decomposition of IrCl(CO)* to IrCl* + CO* on I-covered Al/Ir-terminated IrAl(110) at 4.9 I/nm², supercell area of 1.02 nm² by harmonic transition-state theory on r2SCAN+rVV10//rev-vdW-DF2 (remark: the same calculation in rev-vdW-DF2 missed its lab check on clean surfaces' barriers) => log10(k_1/s⁻¹), forward step, T = 200 °C -6.4, log10(k_1/s⁻¹), forward step, T = 300 °C -3.0, log10(k_1/s⁻¹), forward step, T = 400 °C -0.6, log10 of the reverse rate constant in s⁻¹ at 300 °C, per site at unit coverages -6.1